Computed values

HSE12s run on CaAuZn2Pb (space group I4mm) finished: frequency of the lowest Γ-point optical mode (negative values denote imaginary frequencies) = 46.47 cm^-1
MACE-MPA-0 (machine-learned potential) run on BaZnSi3 (space group I4mm) finished: frequency of the lowest Γ-point optical mode (negative values denote imaginary frequencies) = 101.2 cm^-1
rVV10 run on SnBr2I2 (space group C2/c, no. 15) finished: frequency of the lowest Γ-point optical mode (negative values denote imaginary frequencies) = 20.64 cm^-1
PBEsol run on ScPt2Zn3 (space group P6/mmm), +0.5% biaxial strain in the (0001) plane finished: frequency of the lowest Γ-point optical mode (negative values denote imaginary frequencies) = 35.65 cm^-1
SevenNet-0 (machine-learned potential) run on ScIn3O6 (scandium indium oxide) (space group R3, no. 146) finished: frequency of the lowest Γ-point optical mode (negative values denote imaginary frequencies) = 122.2 cm^-1
PBEsol run on Sr2Cu2SSeF2 (space group P4mm, no. 99) finished: frequency of the lowest Γ-point optical mode (negative values denote imaginary frequencies) = 64.54 cm^-1, mean high-frequency relative permittivity = 5.832, direction-averaged n(0) = 2.415
LDA run on Pt5Au intermetallic (space group P4/mmm, no. 123), (001) biaxial strain, ε = +2.4% finished: frequency of the lowest Γ-point optical mode (negative values denote imaginary frequencies) = 58.18 cm^-1
PET-MAD-S 1.6 (machine-learned potential) run on Cs2MgI4 (cesium magnesium iodide) (space group I4/mmm, no. 139) finished: frequency of the lowest Γ-point optical mode (negative values denote imaginary frequencies) = 35.67 cm^-1
r²SCAN run on TiPt2 intermetallic (space group Cmcm, no. 63) finished: frequency of the lowest Γ-point optical mode (negative values denote imaginary frequencies) = 33.50 cm^-1
PBEsol run on In2Al3As3P2 (space group R3m, no. 160) finished: frequency of the lowest Γ-point optical mode (negative values denote imaginary frequencies) = 40.61 cm^-1
HSE06 run on Sr2Mg3O5 (space group Immm) finished: frequency of the lowest Γ-point optical mode (negative values denote imaginary frequencies) = -102.3 cm^-1
rev-vdW-DF2 run on ZnGeTe2 (space group P3m1, no. 156) (remark: doubtful: two programs disagree under rev-vdW-DF2) finished: frequency of the lowest Γ-point optical mode (negative values denote imaginary frequencies) = 49.56 cm^-1
PBEsol run on potassium sulfhydrate (space group P21/m, no. 11), (001) biaxial strain, ε = -2.4% finished: frequency of the lowest Γ-point optical mode (negative values denote imaginary frequencies) = 48.41 cm^-1, mean high-frequency relative permittivity = 3.038, direction-averaged n(0) = 1.743
MACE-MPA-0 (machine-learned potential) run on AgGaSeTe (space group Cc, no. 9) finished: frequency of the lowest Γ-point optical mode (negative values denote imaginary frequencies) = 30.13 cm^-1
r²SCAN run on YZrF6 (yttrium zirconium fluoride) (space group Fm-3m, no. 225), +0.5% [110] uniaxial strain finished: frequency of the lowest Γ-point optical mode (negative values denote imaginary frequencies) = 50.10 cm^-1
PET-OMat-S (machine-learned potential) run on SrAuIn2Ge (strontium gold indium germanide) (space group I4mm, no. 107), +1% [110] uniaxial strain finished: frequency of the lowest Γ-point optical mode (negative values denote imaginary frequencies) = 48.37 cm^-1
r²SCAN run on Mg4STe3 (space group Cm, no. 8) finished: frequency of the lowest Γ-point optical mode (negative values denote imaginary frequencies) = 45.22 cm^-1, mean high-frequency relative permittivity = 4.771, direction-averaged n(0) = 2.184
rVV10 run on HfSn2S3Se3 (space group P3m1, no. 156) finished: frequency of the lowest Γ-point optical mode (negative values denote imaginary frequencies) = 19.58 cm^-1
Stillinger-Weber (force field) run on Zn5S4Se (space group R3m) finished: frequency of the lowest Γ-point optical mode (negative values denote imaginary frequencies) = 46.79 cm^-1
EAM (force field) run on W5TaAl2 (space group P-4m2) finished: frequency of the lowest Γ-point optical mode (negative values denote imaginary frequencies) = 110.4 cm^-1
GFN1-xTB (tight binding) run on In5PAs4 (space group I-4m2, no. 119), under biaxial strain of +2.4% in the (001) plane, other dimensions fixed finished: frequency of the lowest Γ-point optical mode (negative values denote imaginary frequencies) = 31.47 cm^-1
HSE06 run on Ti3BC3 (space group P4/mmm, no. 123) finished: frequency of the lowest Γ-point optical mode (negative values denote imaginary frequencies) = 206.1 cm^-1
r²SCAN run on Ta3ZrW2 intermetallic (space group P4/mmm, no. 123), under uniaxial strain of +3% in the [001] direction, other dimensions fixed finished: frequency of the lowest Γ-point optical mode (negative values denote imaginary frequencies) = 55.60 cm^-1
SevenNet-0 (machine-learned potential) run on Cs2NbO3F (space group I4mm) finished: frequency of the lowest Γ-point optical mode (negative values denote imaginary frequencies) = -174.8 cm^-1
r²SCAN run on NiCuSb2 (nickel copper antimonide) (space group P-3m1, no. 164) finished: frequency of the lowest Γ-point optical mode (negative values denote imaginary frequencies) = 111.4 cm^-1
SevenNet-l3i5 (machine-learned potential) run on barium metaniobate (space group C2/m, no. 12) finished: frequency of the lowest Γ-point optical mode (negative values denote imaginary frequencies) = 79.99 cm^-1
PBEsol run on InAu2Sb (space group Pm), -1.5% uniaxial strain along [010] finished: frequency of the lowest Γ-point optical mode (negative values denote imaginary frequencies) = 40.85 cm^-1
HSE06+D3(BJ) run on Mo3SnS7Te (space group P3m1, no. 156) finished: frequency of the lowest Γ-point optical mode (negative values denote imaginary frequencies) = 18.24 cm^-1
PBEsol run on LaTiAlGe2 (lanthanum titanium aluminum germanide) (space group I-4m2, no. 119) finished: frequency of the lowest Γ-point optical mode (negative values denote imaginary frequencies) = 116.4 cm^-1
MACE-MPA-0 (machine-learned potential) run on Mg2PbSnTe4 (magnesium lead tin telluride) (space group Pmm2, no. 25) finished: frequency of the lowest Γ-point optical mode (negative values denote imaginary frequencies) = -57.48 cm^-1
HSE06 run on CoZn2 intermetallic (space group P-3m1, no. 164) finished: frequency of the lowest Γ-point optical mode (negative values denote imaginary frequencies) = 85.82 cm^-1
PBEsol run on KAlSiO4 (space group I-4), +2.4% biaxial strain in the (110) plane finished: frequency of the lowest Γ-point optical mode (negative values denote imaginary frequencies) = 70.33 cm^-1, mean high-frequency relative permittivity = 2.359, direction-averaged n(0) = 1.536 [measured: unstrained KAlSiO4 (kaliophilite): refractive index 1.532 (at 589 nm)]